Calculated properties

Within r²SCAN+rVV10//rev-vdW-DF2, the reaction Hf(CH3O)(MeCp)2(CH3)(g) + SiH3N(CH3)2(g) → HfSi(s) + 2 cyclo[C(CH2)CHCHCHCH](g) + CH3NCH2(g) + HCHO(g) + 3 H2(g) + CH4(g) (remark: this method missed its lab check, putting depositions too far uphill) is found to have an E_elec(products) − E_elec(reactants) of 7.19 eV, a thermodynamic driving force as ΔG of reaction at 200 °C, each gas at 1 bar of 2.64 eV, a thermodynamic driving force as ΔG of reaction at 300 °C, each gas at 1 bar of 1.84 eV and a thermodynamic driving force as ΔG of reaction at 400 °C, each gas at 1 bar of 1.04 eV.

the reaction Co(iPr-dad)2(g) + 2 SiH4(g) → CoSi2(s) + 2 iPr-dad(g) + 4 H2(g) (iPr-dad: 1,4-diisopropyl-1,4-diazabutadiene) was studied in RPBE//rev-vdW-DF2 (remark: this method missed its lab check, putting depositions too far uphill), where its E_elec(products) − E_elec(reactants) equals -1.68 eV, its thermodynamic driving force as ΔG of reaction at 200 °C, each gas at 1 bar equals -3.72 eV, its thermodynamic driving force as ΔG of reaction at 300 °C, each gas at 1 bar equals -4.11 eV and its thermodynamic driving force as ΔG of reaction at 400 °C, each gas at 1 bar equals -4.50 eV.

Within RPBE//rev-vdW-DF2, the reaction Ni(dmap)2(g) + 2 SiH(CH3)3(g) → Ni(s) + 2 Si(CH3)3(OCH(CH2N(CH3)2)(CH3))(g) + H2(g) (dmap: 1-dimethylamino-2-propoxide) (remark: this method missed its lab check, putting depositions too far uphill) is found to have an E_elec(products) − E_elec(reactants) of -2.09 eV, a thermodynamic driving force as ΔG of reaction at 200 °C, each gas at 1 bar of -2.22 eV, a thermodynamic driving force as ΔG of reaction at 300 °C, each gas at 1 bar of -2.25 eV and a thermodynamic driving force as ΔG of reaction at 400 °C, each gas at 1 bar of -2.28 eV.

the deposition of MoSi₂(s) from MoCl₅(g) and 13/3 SiH₃Cl(g), releasing 7/3 SiCl₄(g) and 13/2 H₂(g) was studied in r²SCAN+rVV10//rev-vdW-DF2 (remark: this method missed its lab check, putting depositions too far uphill), where its E_elec(products) − E_elec(reactants) equals -5.40 eV, its thermodynamic driving force as ΔG of reaction at 200 °C, each gas at 1 bar equals -6.81 eV, its thermodynamic driving force as ΔG of reaction at 300 °C, each gas at 1 bar equals -7.06 eV and its thermodynamic driving force as ΔG of reaction at 400 °C, each gas at 1 bar equals -7.31 eV.

the reaction [Cu(iPr-amd)]2(g) → 2 Cu(s) + 15/2 C(s) + 2 N2(g) + 17/2 CH4(g) (iPr-amd: N,N'-diisopropylacetamidinate) was studied in optB88-vdW//rev-vdW-DF2 (remark: this method missed its lab check, putting depositions too far uphill), where its E_elec(products) − E_elec(reactants) equals -4.13 eV, its thermodynamic driving force as ΔG of reaction at 200 °C, each gas at 1 bar equals -11.24 eV, its thermodynamic driving force as ΔG of reaction at 300 °C, each gas at 1 bar equals -12.54 eV and its thermodynamic driving force as ΔG of reaction at 400 °C, each gas at 1 bar equals -13.82 eV.

Within rev-vdW-DF2, the reaction Ru(PhEt)(chd)(g) + 5/2 (CH3)3CNH2(g) → Ru(s) + 43/4 C2H4(g) + 5/2 HCN(g) (PhEt: ethylbenzene, chd: 1,3-cyclohexadiene) (remark: this method missed its lab check, putting depositions too far uphill) is found to have an E_elec(products) − E_elec(reactants) of 11.99 eV, a thermodynamic driving force as ΔG of reaction at 200 °C, each gas at 1 bar of 3.11 eV, a thermodynamic driving force as ΔG of reaction at 300 °C, each gas at 1 bar of 1.47 eV and a thermodynamic driving force as ΔG of reaction at 400 °C, each gas at 1 bar of -0.15 eV.

the reaction 1/2 [ScBr3]2(g) + 4 SiHCl3(g) → ScSi(s) + 3 SiBrCl3(g) + 1/2 H2(g) + 3 HCl(g) was studied in RPBE//rev-vdW-DF2 (remark: this method missed its lab check, putting depositions too far uphill), where its E_elec(products) − E_elec(reactants) equals 4.00 eV, its thermodynamic driving force as ΔG of reaction at 200 °C, each gas at 1 bar equals 2.90 eV, its thermodynamic driving force as ΔG of reaction at 300 °C, each gas at 1 bar equals 2.68 eV and its thermodynamic driving force as ΔG of reaction at 400 °C, each gas at 1 bar equals 2.47 eV.

the reaction 2 Ni(iPr-dad)2(g) + SiHCl3(g) + 13 H2(g) → Ni2Si(s) + 16 C2H4(g) + 3 HCl(g) + 8 NH3(g) (iPr-dad: 1,4-diisopropyl-1,4-diazabutadiene) was studied in optB88-vdW//rev-vdW-DF2 (remark: this method missed its lab check, putting depositions too far uphill), where its E_elec(products) − E_elec(reactants) equals 7.14 eV, its thermodynamic driving force as ΔG of reaction at 200 °C, each gas at 1 bar equals -2.59 eV, its thermodynamic driving force as ΔG of reaction at 300 °C, each gas at 1 bar equals -4.78 eV and its thermodynamic driving force as ΔG of reaction at 400 °C, each gas at 1 bar equals -6.90 eV.

Within r²SCAN+rVV10//rev-vdW-DF2, the reaction Mo(N(CH3)2)4(g) + 17/6 AlH3(N(CH3)3)(g) → Mo(s) + 17/6 AlH2(N(CH3)2)(g) + 17/6 N(CH3)3(g) + HN(CH3)2(g) + 3/4 H2(g) + 1/12 N2(g) + 1/3 CH4(g) (remark: this method missed its lab check, putting depositions too far uphill) is found to have an E_elec(products) − E_elec(reactants) of -0.08 eV, a thermodynamic driving force as ΔG of reaction at 200 °C, each gas at 1 bar of -3.01 eV, a thermodynamic driving force as ΔG of reaction at 300 °C, each gas at 1 bar of -3.59 eV and a thermodynamic driving force as ΔG of reaction at 400 °C, each gas at 1 bar of -4.16 eV.

Within optB88-vdW//rev-vdW-DF2, the reaction Ni(EtCp)2(g) + 3/2 AlI3(g) → NiAl(s) + 1/2 AlI(g) + 7 C2H2(g) + 4 HI(g) (remark: this method missed its lab check, putting depositions too far uphill) is found to have an E_elec(products) − E_elec(reactants) of 19.23 eV, a thermodynamic driving force as ΔG of reaction at 200 °C, each gas at 1 bar of 11.43 eV, a thermodynamic driving force as ΔG of reaction at 300 °C, each gas at 1 bar of 10.04 eV and a thermodynamic driving force as ΔG of reaction at 400 °C, each gas at 1 bar of 8.65 eV.

the reaction 13 Al(CH3CH(CH2)CH3)3(g) + 9 Cu(P(CH3)3)Cp(g) → Cu9Al4(s) + 9 Al(CH3CH(CH2)CH3)2Cp(g) + 21 CH3C(CH2)CH3(g) + 9 P(CH3)3(g) + 21/2 H2(g) was studied in RPBE//rev-vdW-DF2 (remark: this method missed its lab check, putting depositions too far uphill), where its E_elec(products) − E_elec(reactants) equals 2.91 eV, its thermodynamic driving force as ΔG of reaction at 200 °C, each gas at 1 bar equals -19.11 eV, its thermodynamic driving force as ΔG of reaction at 300 °C, each gas at 1 bar equals -23.01 eV and its thermodynamic driving force as ΔG of reaction at 400 °C, each gas at 1 bar equals -26.90 eV.

the reaction Cu(P(CH3)3)Cp(g) + 1/2 O2(g) + NH3(g) → Cu(s) + CpH(g) + P(CH3)3(g) + 1/2 N2(g) + H2O(g) was studied in rev-vdW-DF2 (remark: this method missed its lab check, putting depositions too far uphill), where its E_elec(products) − E_elec(reactants) equals -1.94 eV, its thermodynamic driving force as ΔG of reaction at 200 °C, each gas at 1 bar equals -2.66 eV, its thermodynamic driving force as ΔG of reaction at 300 °C, each gas at 1 bar equals -2.78 eV and its thermodynamic driving force as ΔG of reaction at 400 °C, each gas at 1 bar equals -2.91 eV.